formula, system, theory, remark, "Rh 3d5/2 core-level binding energy (CLBE, Fermi-level reference, aligned to one measured peak) [eV]", XPS chemical shift of Rh 3d5/2 from the substrate component [eV]
Rh(111) (clean surface), "surface Rh atom (bonded to H and 9 Rh; level with the adsorbate-free surface's top heavy atom; one of 4 alike) beside reacted H2Se (split into Se (on Rh) and 2 × H (on Rh)), coverage 1.01 per nm²", PBEsol ΔSCF on r2SCAN+rVV10 geometries, "its lab check passed, but had no case like this; other products may be lower", 306.80, -0.41